Simulation summary

## amorphous SiO2 with a surface OH density of 4.1 nm⁻², C atom (in C4H10O2Si; bonded to 2 H, O and C; one of 2 alike) of the adsorbed product of the step O-H* + O-Si(OEt)3* → (O)2Si(OEt)2* + EtOH (earlier: Si(OEt)4 binds at O-H and loses OEt as EtOH), adsorbed at an areal density of 0.69/nm²
HSE06 ΔSCF on r²SCAN+rVV10 geometries results
remark: its lab check passed, but had no case like this; one small patch, and a learned potential made the glass; the surface is metastable, as it has a lower form; the product may have lower forms
C 1s XPS binding energy referred to the vacuum level of the surface before adsorption and calibrated to a single measured peak: 292.27 eV